Computed values

low-density a-InGaZnO4 (ρ = 5.53 g/cm³), Zn atom (neighbours O at 1.86, 1.96 and 2.04 Å; nearest metal Ga at 2.76 Å; 2.26 Å from the defect) at an O vacancy with one H 2.6 Å away (charge 0; as H on metal; the missing O was bonded to 1 Ga and 3 Zn; the metals nearest to the vacant site are Ga at 2.0 Å, Zn at 2.3 Å, Zn at 2.6 Å, Zn at 2.8 Å and Zn at 3.3 Å) by r2SCAN (remark: a learned potential made the glass; the structure isn't a minimum in HSE06; it may ionize in a larger cell; this form is never the stable one in HSE06) → l = 0 component of the spin population in the atom's PAW augmentation sphere 0.030 electrons, p contribution to the atom's net spin in its projector augmented-wave (PAW) sphere 0.023 electrons, n_d↑ − n_d↓ in the atom's PAW sphere 0.007 electrons
amorphous In-Ga-Zn-O (In:Ga:Zn = 2:3:1), O atom (neighbours Ga at 1.87 Å (which has 4 O), Ga at 1.90 Å (5 O), In at 2.16 Å (3 O); 2.65 Å from the defect) at an O vacancy with one H 2.3 Å away (charge 0; as H on metal; the missing O was bonded to 2 In and 1 Ga; the metals nearest to the vacant site are Ga at 1.7 Å, In at 1.8 Å, In at 2.5 Å, Ga at 2.9 Å and Zn at 3.1 Å) by LAK on r2SCAN geometries (remark: a learned potential made the glass; this form is never the stable one in HSE06) → l = 0 component of the spin population in the atom's PAW augmentation sphere 0.007 electrons, p contribution to the atom's net spin in its projector augmented-wave (PAW) sphere 0.038 electrons